DFT results

Ag4Zn (I4/m) by DFT (PBEsol) => fully quasi-harmonic average linear thermal expansivity at 300 K using the PBEsol functional 22.1 10⁻⁶/K, proportion of the positive thermal expansion contribution cancelled by negative-Grüneisen phonons at 300 K in PBEsol 0.00 %
YCoC (P42/mmc) by DFT (PBEsol) => fully quasi-harmonic average linear thermal expansivity at 300 K using the PBEsol functional 4.7 10⁻⁶/K, proportion of the positive thermal expansion contribution cancelled by negative-Grüneisen phonons at 300 K in PBEsol 21 %, minimum principal thermal expansion coefficient at 300 K (PBEsol) -0.5 10⁻⁶/K, maximum linear thermal expansion coefficient over all directions at 300 K (PBEsol) 14.7 10⁻⁶/K
β1-NiZn by DFT (PBEsol) => fully quasi-harmonic average linear thermal expansivity at 300 K using the PBEsol functional 14.2 10⁻⁶/K, proportion of the positive thermal expansion contribution cancelled by negative-Grüneisen phonons at 300 K in PBEsol 0.00 %
La3 N11 Si6 (P4bm) by DFT (PBEsol) => fully quasi-harmonic average linear thermal expansivity at 300 K using the PBEsol functional 3.3 10⁻⁶/K, proportion of the positive thermal expansion contribution cancelled by negative-Grüneisen phonons at 300 K in PBEsol 5 %, minimum principal thermal expansion coefficient at 300 K (PBEsol) 1.8 10⁻⁶/K, maximum linear thermal expansion coefficient over all directions at 300 K (PBEsol) 4.0 10⁻⁶/K